Task: estimate the DD-PBE0 on HSE06 geometries result for interstitial Ni in wurtzite GaN (space group P63mc) (charge +1, spin 1/2, about Cs symmetry, nucleus: Ga with 4 N at 1.89 to 2.05 Å and 1 Ni at 2.42 Å, 2.42 Å from the atom with the most spin).
Answer: C_Q(⁶⁹Ga) -26.5 MHz and Voronoi spin population of the atom -0.003 electrons